First-principles data

| Formula | Space group | Case | measured | Functional | Remark | Result |
|---|---|---|---|---|---|---|
| WO3 | P212121 | - | - | r2SCAN | - | net magnetic moment 0.00 μB/atom |
| Al<sub>3</sub>Ca<sub>2</sub> | Fdd2 | - | - | r2SCAN | - | bulk modulus 47 GPa |
| delafossite copper(I) gallium oxide | R-3m | - | - | r2SCAN+U+rVV10 | - | formation energy -1.61 eV/atom |
| GeLi<sub>2</sub>Se<sub>3</sub> | Cc | - | - | r2SCAN+rVV10 | - | shear modulus 13 GPa; Young's modulus 35 GPa |
| BrCa<sub>2</sub>ClTe | R3m | - | - | HSE06+D3 | - | volume 29.4 Å³/atom |
| BiCs<sub>3</sub>Te<sub>3</sub> | C2/c | - | - | r2SCAN+rVV10 | - | volume 49.0 Å³/atom |
| La4Bi2Sb | I-42d | - | - | PBEsol | - | volume 32.4 Å³/atom |
| SbTe<sub>2</sub>Y<sub>3</sub> | Immm | - | - | r2SCAN+rVV10 | - | spin polarisation of the current, negative for the minority spin 0.00 %; root-mean-square Fermi velocity 7.22 10⁵ m/s; lowest plasma frequency of any direction 4.32 eV; resistivity times mean free path 16.8 10⁻¹⁶ Ω m²; resistivity times mean free path, along the best axis 15.2 10⁻¹⁶ Ω m²; resistivity times mean free path, along the worst axis 18.7 10⁻¹⁶ Ω m² |
| AlGeO<sub>6</sub>SiTl | I4<sub>1</sub>/a | (1 0 0) slab | - | r2SCAN | - | surface energy 0.99 J/m2 |
| alpha-sodium metathioantimonite | - | - | - | r2SCAN | without LO-TO splitting | highest zone-center phonon frequency 317 cm-1 |
| LaSi<sub>8</sub>Sr<sub>3</sub> | P-4m2 | - | - | r2SCAN | - | volume 22.6 Å³/atom |
| CoFeSi<sub>2</sub> | P2<sub>1</sub> | (1 0 2) slab | - | r2SCAN | - | surface energy 2.19 J/m2 |
| 1T-niobium(IV) telluride | P-3m1 | - | - | vdW-DF3-opt2 | - | formation energy -0.42 eV/atom |
| AlSiO2N | Cc | - | - | G0W0 from r2SCAN | - | theoretical least direct gap by G0W0 with spin-orbit coupling 7.46 eV; theoretical excess of the least direct gap over the band gap by G0W0 with spin-orbit coupling 0.09 eV |
| Li2PdC2 | P-3m1 | - | - | HSE06 | - | theoretical band gap 0.50 eV |
| YSc7O7 | F-43m | spin-orbit: if heavy | - | r2SCAN | - | logarithmic mean energy of the phonons that couple in r2SCAN, with any correction for spin-orbit coupling 26.7 meV; London penetration depth without defects in r2SCAN, with any correction for spin-orbit coupling 92 nm; coherence length without defects 14 nm; spread of the superconducting gap over the Fermi surface in r2SCAN, with any correction for spin-orbit coupling 28 %; product of λ and the phonons' mean square energy in r2SCAN, with any correction for spin-orbit coupling 845 meV² |
| CdMgP<sub>4</sub>Zn<sub>2</sub> | P2<sub>1</sub> | - | - | HSE06, on the structure from r2SCAN, of the electrons alone, at long wavelengths | - | birefringence in HSE06 0.231; refractive index in HSE06 3.378 |
| In<sub>3</sub>LaS<sub>6</sub> | P2<sub>1</sub>/m | - | In3LaS6 (orthorhombic, Pbam): density = 4.1 g/cm³ (directly measured density) | HSE06 | - | theoretical least direct gap 2.02 eV; density 4.99 g/cm³; energy above competing phases 44 meV/atom |
| CsI<sub>6</sub>Pa | R-3m | - | - | HSE06 | - | theoretical least direct gap 2.23 eV; theoretical band gap with spin-orbit coupling 2.03 eV |
| In<sub>3</sub>N<sub>4</sub>Zn | P-43m | (2 2 1) slab | - | r2SCAN | - | surface energy 1.43 J/m2 |
| O<sub>2</sub>PbTh<sub>2</sub> | I4/mmm | - | - | HSE06 with spin-orbit coupling | - | separation of the Weyl points nearest the Fermi level by HSE06 0.00 Å⁻¹; log10 of the conduction electrons per cm³ at 300 K by HSE06 19.5 |
| Ge<sub>3</sub>Li<sub>2</sub>N<sub>4</sub>O<sub>4</sub>Zn<sub>3</sub> | P222<sub>1</sub> | - | - | HSE06 | - | theoretical least direct gap 3.56 eV; density 5.15 g/cm³; energy above competing phases 23 meV/atom |
| AgCu<sub>2</sub>S<sub>4</sub>Ta | P-42m | - | - | HSE06 | - | theoretical least direct gap 3.32 eV |
| Br<sub>2</sub>ClI<sub>3</sub>NbTl | Cc | (2 0 1) slab | - | r2SCAN+rVV10 | - | surface energy 0.20 J/m2 |
| ClFO<sub>3</sub> | R3m | - | - | HSE06 | - | theoretical band gap 6.76 eV |
| Se2S | P2/c | - | - | r2SCAN+rVV10 | - | density 3.89 g/cm³; energy above competing phases 54 meV/atom; cohesive energy 2.77 eV/atom |
| As<sub>4</sub>Mg | P4<sub>1</sub>2<sub>1</sub>2 | temperature: 900, bands: hse06, carriers: electrons, doping: 19 | - | strained cells' stresses (r2SCAN+rVV10) | - | longitudinal modulus, as AMSET was given it 93 GPa |
| In<sub>3</sub>O<sub>6</sub>Sn | R-3 | - | - | G0W0 from r2SCAN | - | narrowing of the bands at the Fermi level by G0W0 from r2SCAN -5 %; occupied bandwidth by G0W0 from r2SCAN 3.30 eV; quasiparticle weight Z at the Fermi level by G0W0 from r2SCAN 0.67 |
| MgMn4Be10As10 | C2/m | - | - | r2SCAN | - | density 4.59 g/cm³; energy above competing phases 17 meV/atom; cohesive energy 3.55 eV/atom |
| BaSr3Sb4Se8F4 | P1 | - | - | r2SCAN+rVV10 | - | shear modulus 9 GPa; Young's modulus 24 GPa |
| TlPbF3 | R3m | (21-31) surface | - | r2SCAN+rVV10 | perhaps lowered by a distortion | surface energy 0.26 J/m2 |
| CsK<sub>3</sub>O | P-3m1 | - | - | r2SCAN | - | theoretical band gap 0.00 eV |